| Formula | System | Theory | Remark | Electron affinity (EA) [eV] |
|---|---|---|---|---|
| InTe (indium(II) telluride) | two-dimensional structure, both in-plane lattice constants changed by +1% | PW91 | - | 4.23 |
| SnSe (stannous selenide) | two-dimensional structure, lattice parameters set to PbSe values | HSE06 hybrid DFT | - | 3.43 |
| HfSSe | two-dimensional structure | r2SCAN meta-GGA | - | 4.99 |
| Zn2NBr | two-dimensional structure, both in-plane lattice constants changed by +2% | DFT-LDA | doubtful | 3.35 |
| Bi2Te3 | sheet, +3% uniaxial strain along a shortest lattice vector | GGA-PBEsol | - | 4.65 |
| TiS2 | sheet | HSE06 hybrid DFT | - | 5.45 |
| WCrO6 (tungsten chromium oxide) | two-dimensional structure | r2SCAN+rVV10 | doubtful | 7.18 |
| BiSbTe3 | two-dimensional structure | WC | doubtful | 4.58 |
| ordered Bi2S0.5Se2.5 | two-dimensional structure | r2SCAN meta-GGA | - | 4.96 |
| HfSe2 (hafnium(IV) selenide) | two-dimensional structure, lattice parameters set to TiSe2 values | r2SCAN meta-GGA | - | 5.08 |
| SnSSe | two-dimensional structure, uniaxially strained in-plane by +1.5%, normal to a shortest lattice vector | DFT-LDA | - | 5.71 |
| SnSeTe | two-dimensional structure | r2SCAN meta-GGA | doubtful | 5.17 |
| In2NCl | sheet | GGA-PBE | - | 4.66 |
| PbHgSe2 (lead mercury selenide) | two-dimensional structure, both in-plane lattice constants changed by -0.75% | HSE03 | doubtful | 5.22 |
| SnBi2Te4 (tin bismuth telluride) | two-dimensional structure | GGA-PBE | - | 4.27 |
| ordered CrICl0.5Br1.5 | two-dimensional structure, both in-plane lattice constants changed by +1% | SCAN | doubtful | 4.83 |
| PbI2 (plumbous iodide) | two-dimensional structure | GGA-PBE | - | 3.84 |
| W3S5Se | two-dimensional structure, +2.25% uniaxial strain along the shortest lattice vector | HSE06@PBE | doubtful | 3.51 |
| ZrSSe | two-dimensional structure, both in-plane lattice constants changed by +1% | rSCAN | doubtful | 5.08 |
| PbSe (lead monoselenide) | two-dimensional structure | RPBE | - | 3.12 |
| Ge2SbScSe5 | two-dimensional structure, both in-plane lattice constants changed by -2% | HSE06 hybrid DFT | doubtful | 3.76 |
| ordered In0.5Ga0.5S | two-dimensional structure, both in-plane lattice constants changed by +0.5% | r2SCAN meta-GGA | doubtful | 4.48 |
| WTeSe | two-dimensional structure, both in-plane lattice constants changed by +2.25% | GGA-PBE | - | 3.85 |
| MoSSe | two-dimensional structure | GGA-PBE | doubtful | 4.50 |
| SnBiSbTe4 | two-dimensional structure | DFT-LDA | - | 4.64 |
| ordered GeS0.5Se0.5 | two-dimensional structure | GGA-PBE | - | 3.26 |
| ordered In0.75Ga0.25Te | two-dimensional structure | HSE06@PBE | doubtful | 3.68 |
| ordered Sn0.5Ge0.5S2 | two-dimensional structure | revPBE | - | 5.42 |
| ordered InSe0.5S0.5 | two-dimensional structure, both in-plane lattice constants changed by +2.4% | DFT-LDA | doubtful | 4.96 |
| PbSc2Te4 | sheet | HSEsol | - | 4.40 |
| Hf3S4Se2 | sheet, -1.5% biaxial strain in its plane | GGA-PBEsol | - | 5.12 |
| BiOI (bismuth(III) oxyiodide) | two-dimensional structure | LAK | - | 4.25 |